- tetragonal Mg₃Ga₁₂Sn (P4/mmm): r²SCAN average net Bader charge per Mg atom 1.58 e, average net Bader charge per Ga atom -0.40 e, average net Bader charge per Sn atom 0.10 e
- orthorhombic Ba₃Ga₂Si₂ (Immm): r²SCAN interband imaginary permittivity ε″ at 3 eV 13, interband imaginary permittivity ε″ at 5 eV 7.2
- monoclinic Tl₃Mn₂CrF₉ (C2/m): r2SCAN+U hole effective mass mh* at 3° from [001] 25 mₑ
- tetragonal Zr₂MoGa (P4/mmm): r²SCAN ratio of absorption cross-section to particle volume for a small sphere suspended in water at wavelengths of 400 to 700 nm 9.2 μm²/μm³, ratio of absorption cross-section to particle volume for a small sphere suspended in water at wavelengths of 700 to 1350 nm 4.7 μm²/μm³
- monoclinic Co₃Fe(PO₄)₄ (Pm): r2SCAN+U Pugh's ratio B/G 1.14, longitudinal acoustic velocity 6.00 km s⁻¹, vt 3.82 km s⁻¹, Debye sound velocity vD 4.20 km s⁻¹, TD 558 K, lower limit of lattice thermal conductivity 1.5 W/m-K
- hexagonal Tm₃Mn₃Ga₂Si (P-62m): r²SCAN per-atom electron population of the occupied Ga(4p) states 2.7, occupied Ga 4p band center relative to the Fermi level -1.84 eV, per-atom electron population of the occupied Si(3p) states 3.5, occupied Si 3p band center relative to the Fermi level -3.09 eV
- triclinic C₂₄H₂₀Cl₂O₂ (P-1): r2SCAN+rVV10 effective mass of electrons 3.80 mₑ
- Rb2PdICl3 (Amm2): r2SCAN+rVV10 energy offset between the first and second valence bands 0.46 eV
- cubic Sr₂FeZrO₆ (Fm-3m): r2SCAN+U PDOS(EF) of strontium 4d orbitals per eV per atom of Sr 0.002, PDOS(EF) of iron 3d orbitals per eV per atom of Fe 0.30, PDOS(EF) of zirconium 4d orbitals per eV per atom of Zr 0.041, PDOS(EF) of oxygen 2p orbitals per eV per atom of O 0.15
- Na3BiMg2O6 (C2/m): HSE06 calculated smallest direct band-gap energy Eg,dir 3.77 eV, bandgap calculated with spin–orbit coupling (SOC) 3.59 eV, calculated smallest same-k valence-to-conduction gap with SOC 3.77 eV
- Rb3La2CeTe6 (C2/m): r2SCAN+rVV10 conduction-band density-of-states effective mass 13 mₑ, electron effective density of states (Nc) at 300 K 1.2e+21 per cm³, CB1–CB2 separation within the CBM spin channel 0.00 eV, spin splitting between the conduction band edges 0.13 eV, density of states effective mass of holes 18 mₑ, NV (300 K) 1.9e+21 per cm³
- hexagonal SrRh₂Ga₃ (P6/mmm): r²SCAN shortest Rh–Ga bond length 2.57 Å, shortest Sr–Rh bond length 3.25 Å